Computed values

| crystal | symmetry | system | theory | mean nearest-neighbor separation [Å] | slab thickness between the outermost nuclei [Å] | shortest interatomic contact [Å] |
|---|---|---|---|---|---|---|
| CoAuSb4 | P2/m | (110) surface, 6.3 Å film | DFT-PBEsol | 2.485 | 4.277 | 2.432 |